Q: What does r2SCAN with semicore states give for an O atom (bonded to 2 In and 1 Ga at 1.84 to 2.04 Å) in amorphous InGaZnO4 (cooled at 3 K/ps) (defect-free, quenched sample 1) (remark: such values missed their lab check; a learned potential made the glass)?
A: The quadrupole coupling C_Q of ¹⁷O is 5.18 MHz.